Simulation summary

amorphous In-Zn-O with In:Zn = 1:3, Zn atom (bonded to 4 O; 3.99 Å from the defect) at an O vacancy holding one H (charge -1; as H on metal; the missing O was bonded to 3 In and 1 Zn; nearest metals In at 1.6 Å, In at 2.0 Å, Zn at 2.3 Å, In at 2.7 Å and In at 3.6 Å) by r2SCAN meta-GGA (remark: not checked against measurements; a learned potential made the glass; it may ionize in a larger cell; metals trap two of the electrons, and in HSE06 such forms are almost never as stable as charge +1; without the cell's charged background, about 0.2 eV higher per unit of positive charge; with the core hole its sign may differ) => initial-state Zn 1s binding-energy shift (relative to its element's mean in the defect-free film) -0.10 eV, initial-state Zn 1s binding-energy shift (relative to the same atom without the defect) -0.09 eV
amorphous In-Zn-O with In:Zn = 1:5, Zn atom (bonded to 4 O; 3.32 Å from the defect) at interstitial H (charge -1; as H on metal; nearest metals Zn at 1.6 Å, Zn at 1.7 Å, Zn at 2.4 Å, Zn at 2.5 Å and In at 3.1 Å) by r2SCAN meta-GGA (remark: not checked against measurements; a learned potential made the glass; usually not the lowest form at this charge; without the cell's charged background, about 0.2 eV higher per unit of positive charge; with the core hole its sign may differ) => initial-state Zn 1s binding-energy shift (relative to its element's mean in the defect-free film) -0.29 eV, initial-state Zn 1s binding-energy shift (relative to the same atom without the defect) -0.39 eV
amorphous In-Zn oxide (In:Zn = 1:2), Zn atom (bonded to 4 O; 2.62 Å from the defect) at interstitial H (charge -1; as a hydroxyl; nearest metals Zn at 2.5 Å, Zn at 2.6 Å, Zn at 2.6 Å, In at 2.7 Å and In at 2.7 Å) by r2SCAN meta-GGA (remark: not checked against measurements; a learned potential made the glass; it may ionize in a larger cell; metals trap two of the electrons, and in HSE06 such forms are almost never as stable as charge +1; includes a lasting rearrangement of the glass; without the cell's charged background, about 0.2 eV higher per unit of positive charge; with the core hole its sign may differ) => initial-state Zn 1s binding-energy shift (relative to its element's mean in the defect-free film) -0.07 eV, initial-state Zn 1s binding-energy shift (relative to the same atom without the defect) 0.21 eV
amorphous Ga-Zn-O with Ga:Zn = 1:2, Zn atom (bonded to 4 O; 3.92 Å from the defect) at an O vacancy with one H 4.0 Å away (charge -1; as H on metal; the missing O was bonded to 1 Ga and 2 Zn; the metals nearest to the vacant site are Zn at 1.4 Å, Zn at 1.7 Å, Ga at 2.1 Å, Ga at 3.1 Å and Zn at 3.2 Å) by r2SCAN meta-GGA (remark: not checked against measurements; a learned potential made the glass; metals trap two of the electrons, and in HSE06 such forms are almost never as stable as charge +1; without the cell's charged background, about 0.2 eV higher per unit of positive charge; with the core hole its sign may differ) => initial-state Zn 1s binding-energy shift (relative to its element's mean in the defect-free film) -0.26 eV, initial-state Zn 1s binding-energy shift (relative to the same atom without the defect) -0.10 eV
amorphous oxide with a metal composition of In:Ga:Zn = 1:3:6, Zn atom (bonded to 4 O and 1 H; to 4 O without the defect; 1.93 Å from the defect) at interstitial H (charge -1; as H on metal; nearest metals Zn at 1.7 Å, Zn at 1.8 Å, Zn at 1.9 Å, Zn at 2.4 Å and Ga at 3.1 Å) by r2SCAN meta-GGA (remark: not checked against measurements; a learned potential made the glass; usually not the lowest form at this charge; includes a lasting rearrangement of the glass; without the cell's charged background, about 0.2 eV higher per unit of positive charge; with the core hole its sign may differ) => initial-state Zn 1s binding-energy shift (relative to its element's mean in the defect-free film) -0.44 eV, initial-state Zn 1s binding-energy shift (relative to the same atom without the defect) 0.03 eV
amorphous In-Zn-O with In:Zn = 2:1, Zn atom (bonded to 5 O; to 4 O without the defect; 2.40 Å from the defect) at interstitial H (charge -1; as a hydroxyl; nearest metals Zn at 2.4 Å, In at 2.5 Å, Zn at 2.8 Å, Zn at 2.8 Å and Zn at 2.9 Å) by r2SCAN meta-GGA (remark: not checked against measurements; a learned potential made the glass; it may ionize in a larger cell; metals trap two of the electrons, and in HSE06 such forms are almost never as stable as charge +1; includes a lasting rearrangement of the glass; without the cell's charged background, about 0.2 eV higher per unit of positive charge; with the core hole its sign may differ) => initial-state Zn 1s binding-energy shift (relative to its element's mean in the defect-free film) 0.12 eV, initial-state Zn 1s binding-energy shift (relative to the same atom without the defect) -0.13 eV
amorphous In-Zn-O with In:Zn = 1:1, Zn atom (bonded to 4 O; 3.05 Å from the defect) at an O vacancy (charge +2; the missing O was bonded to 1 In and 3 Zn; nearest metals In at 1.9 Å, Zn at 2.2 Å, Zn at 2.6 Å, Zn at 3.0 Å and Zn at 3.3 Å) by r2SCAN meta-GGA (remark: not checked against measurements; a learned potential made the glass; includes a lasting rearrangement of the glass; without the cell's charged background, about 0.2 eV higher per unit of positive charge; with the core hole its sign may differ) => initial-state Zn 1s binding-energy shift (relative to its element's mean in the defect-free film) 0.49 eV, initial-state Zn 1s binding-energy shift (relative to the same atom without the defect) 0.34 eV
amorphous Ga-Zn oxide (Ga:Zn = 1:1), Zn atom (bonded to 4 O; 2.58 Å from the defect) at interstitial H (charge +1; as a hydroxyl; nearest metals Ga at 2.4 Å, Zn at 2.6 Å, Ga at 3.2 Å, Zn at 3.4 Å and Zn at 3.6 Å) by r2SCAN meta-GGA (remark: not checked against measurements; a learned potential made the glass; includes a lasting rearrangement of the glass; without the cell's charged background, about 0.2 eV higher per unit of positive charge; with the core hole its sign may differ) => initial-state Zn 1s binding-energy shift (relative to its element's mean in the defect-free film) -0.36 eV, initial-state Zn 1s binding-energy shift (relative to the same atom without the defect) 0.15 eV
amorphous oxide with a metal composition of In:Ga:Zn = 2:1:3, Zn atom (neighbours O at 1.94, 2.01 and 2.03 Å; H at 1.55 Å; nearest metal In at 2.91 Å; 1.55 Å from the defect) at interstitial H (charge -1; as H on metal; nearest metals Zn at 1.5 Å, Zn at 1.8 Å, Zn at 1.9 Å, Zn at 2.9 Å and Zn at 3.4 Å) by r2SCAN meta-GGA (remark: not checked against measurements; a learned potential made the glass; usually not the lowest form at this charge; includes a lasting rearrangement of the glass; without the cell's charged background, about 0.2 eV higher per unit of positive charge; with the core hole its sign may differ) => initial-state Zn 1s binding-energy shift (relative to its element's mean in the defect-free film) 0.50 eV, initial-state Zn 1s binding-energy shift (relative to the same atom without the defect) 0.73 eV
amorphous Ga-Zn-O with Ga:Zn = 5:1, Zn atom (bonded to 5 O; 3.85 Å from the defect) at an O vacancy (charge +2; the missing O was bonded to 3 Ga; nearest metals Ga at 1.9 Å, Ga at 2.8 Å, Ga at 2.9 Å, Ga at 3.1 Å and Ga at 3.6 Å) by r2SCAN meta-GGA (remark: not checked against measurements; a learned potential made the glass; includes a lasting rearrangement of the glass; without the cell's charged background, about 0.2 eV higher per unit of positive charge; with the core hole its sign may differ) => initial-state Zn 1s binding-energy shift (relative to its element's mean in the defect-free film) 0.06 eV, initial-state Zn 1s binding-energy shift (relative to the same atom without the defect) -0.13 eV
amorphous oxide with a metal composition of In:Ga:Zn = 1:1:2, Zn atom (bonded to 5 O; 2.60 Å from the defect) at interstitial H (charge -1; as a hydroxyl; nearest metals Zn at 2.5 Å, Ga at 2.5 Å, Zn at 2.6 Å, Ga at 2.7 Å and Zn at 2.8 Å) by r2SCAN meta-GGA (remark: not checked against measurements; a learned potential made the glass; metals trap two of the electrons, and in HSE06 such forms are almost never as stable as charge +1; includes a lasting rearrangement of the glass; without the cell's charged background, about 0.2 eV higher per unit of positive charge; with the core hole its sign may differ) => initial-state Zn 1s binding-energy shift (relative to its element's mean in the defect-free film) -0.22 eV, initial-state Zn 1s binding-energy shift (relative to the same atom without the defect) 0.12 eV